Calculated properties

Formula  Space group  Method  Average distance from As to its 8 nearest neighbors [Å]
AsPd3Pt  C2/m, #12  DFT-r2SCAN  2.488
As2Li9Sb  Immm, #71  DFT-r2SCAN  2.668